polar orthorhombic (Pca21) Hf0.5Zr0.5O2 with Mo on 12.5% of the cation sites and compensating vacancies on 6.25% of the cation sites (stress-free, one quasi-random Zr14Hf12Mo4O64 cell) was studied in r²SCAN+rVV10, where its volume per cation equals 34.29 Å3 and its mean polar shift of the anions from ideal fluorite positions equals 0.183 Å.
polar orthorhombic (Pca21) ZrO2 with Si on 6.25% of the cation sites and Ce on 6.25% of the cation sites (stress-free, one quasi-random Zr28Si2Ce2O64 cell) was studied in r²SCAN+rVV10, where its volume per cation equals 34.08 Å3 and its mean polar shift of the anions from ideal fluorite positions equals 0.242 Å.
Within r²SCAN+rVV10, t-Hf0.5Zr0.5O2:Lu (P42/nmc) with 6.25% Lu on the cation sublattice and 1.56% charge-compensating V_O on the O sublattice (lattice-matched to the polar phase's (111) plane under -2% biaxial strain, own minimum-energy orientation, cation disorder from a single Hf15Zr15Lu2O63 SQS) (remark: the tetragonal cell is distorted, and is tetragonal only on average) is found to have a volume per cation of 33.35 Å3 and a (σ_xx + σ_yy)/2 with z along the plane normal, tensile positive of -2.0 GPa.
Within r²SCAN+rVV10, vacancy-compensated Sr-doped Pca2₁ ZrO2, Sr on 3.12% of cation sites and vacancies on 1.56% of O sites ((111) film, 0% biaxial strain, Zr31SrO63 SQS cell, homogeneous polarization switching via Pbcm with O crossing the cation planes) is found to have an average volume per cation in the transition-state structure of 33.57 Å3 and a theoretical E_g (at the transition state) of 3.81 eV.
Within r²SCAN+rVV10, ferroelectric Pca21-phase Hf0.5Zr0.5O2 with uncompensated V_O (3.12% of O sites) ((001) epitaxial film, 0% biaxial strain, alloy modeled by one Hf16Zr16O62 SQS) is found to have a volume per cation of 33.35 Å3, a mean polar shift of the anions from ideal fluorite positions of 0.306 Å and a (σ_xx + σ_yy)/2 with z along the plane normal, tensile positive of 0.0 GPa.
Within r²SCAN+rVV10, Al- and F-doped o-HfO2 (Pca2₁), Al on 3.12% of cation sites and F on 1.56% of anion sites (fully relaxed, one Hf31AlO63F SQS, uniform switching through the tetragonal P4_2/nmc structure) (remark: the tetragonal structure is distorted) is found to have an average volume per cation in the transition-state structure of 33.28 Å3 and a theoretical E_g (at the transition state) of 5.11 eV.
Within r²SCAN+rVV10, wurtzite AlN alloyed with Sc at 41.7% of the cation sites ((0001) epitaxial film, -1% biaxial strain, alloy modeled by one Al28Sc20N48 SQS) is found to have a volume per cation of 23.47 Å3, a lattice parameter ratio c/a of 1.543, an internal parameter u averaged over the cell of 0.3935 and a (σ_xx + σ_yy)/2 with z along the plane normal, tensile positive of -2.4 GPa.
Within r²SCAN+rVV10, rock salt GaN with Li on 4.17% of the cation sites and Zr on 8.33% of the cation sites (stress-free, one quasi-random Ga42Zr4Li2N48 cell) is found to have a volume per cation of 19.31 Å3.
monoclinic (P21/c) ZrO2 with Be on 3.12% of the cation sites and compensating vacancies on 1.56% of the O sites (clamped to the polar phase's (111) plane at +2% biaxial strain, in its own lowest orientation, one quasi-random Zr31BeO63 cell) was studied in r²SCAN+rVV10, where its volume per cation equals 33.93 Å3 and its (σ_xx + σ_yy)/2 with z along the plane normal, tensile positive equals -0.8 GPa.
Within r²SCAN+rVV10, Ge-doped t-ZrO2 (P42/nmc, 6.25% Ge on cation sites) (lattice-matched to the polar phase's (111) plane under -3% biaxial strain, own minimum-energy orientation, cation disorder from a single Zr30Ge2O64 SQS) (remark: the tetragonal cell is distorted, and is tetragonal only on average) is found to have a volume per cation of 33.44 Å3 and a (σ_xx + σ_yy)/2 with z along the plane normal, tensile positive of -3.4 GPa.
Hf0.5Zr0.5O2 in the polar orthorhombic Pca2_1 phase ((101) epitaxial film, -2% biaxial strain, alloy modeled by one Hf16Zr16O64 SQS) was studied in r²SCAN+rVV10, where its volume per cation equals 32.74 Å3, its mean polar shift of the anions from ideal fluorite positions equals 0.303 Å and its (σ_xx + σ_yy)/2 with z along the plane normal, tensile positive equals -8.5 GPa.
AlN, layered hexagonal, buckling suppressed by constraint, cation-site dopants Zn (12.5%) and Hf (12.5%) (relaxed lattice parameters and positions (zero stress), one Al36Zn6Hf6N48 SQS, no configurational averaging) was studied in r²SCAN+rVV10, where its volume per cation equals 21.01 Å3 and its lattice parameter ratio c/a equals 1.277.